AM05 gives copper zinc bromide (Cu2ZnBr4) (P-42m) (at 3 gigapascals) a calculated minimum vertical band gap of 1.571 eV.

DD-r²SCANH+SOC gives lithium tin iodide (LiSn2I5) (C2) a calculated minimum vertical band gap of 1.796 eV.